First-principles data

Compound  Symmetry  System  Theory  Remark  Work function [eV]  experiment
IrRhZnSn  F-43m  (1 1 0) slab, 4.4 Å thick film  LDA  -  5.07  -
Au2Cu3Al2  -  (001)-oriented slab, approximately 13 Å thick, indexed in the ordered unit cell, with Si on the outermost Al sites  r2SCAN  -  5.17  -
K2N2F  C2/m  (0 1 0) slab, 7.6 Å thick film  PBEsol  -  1.22  -
TiNi3Al4  I4/mmm  (100) surface, 3.9 Å film  r2SCAN  -  4.28  -
Hf2Co4Ga3  C2/m  (0 1 0) slab, 4.3 Å thick film  r2SCAN  doubtful  4.17  -
TiPd4Al3  R-3m  (11-20) surface, 4.3 Å film  WC  -  4.47  -
Ni3GaTe2  -  Sn substituting for Ga in a sheet, 25% Sn  PBEsol  -  4.27  -
Hf3Zr2S9Te  -  substitutional antimony impurity at the sulfur site (site 3 of 9) in a sheet, sublattice concentration 1/18  PBEsol  -  5.41  -
Sc2Co3Al  -  (10-10)-oriented slab, roughly 9 angstroms thick, using the ordered phase's crystallographic axes  GAM  doubtful  3.31  -
PdTeI  P42/mmc  (0 0 1) slab, 5.6 Å thick film  r2SCAN  -  5.01  -
Ti  R-3m  (11-20) surface, 7.2 Å film  HSE06  -  3.34  Ti (P63/mmc): work function 4.3 eV (approximate value)
Sr2Ni3  P-3m1  (10-10) slab, 10.5 Å thick film  vdW-DF-cx  -  3.01  -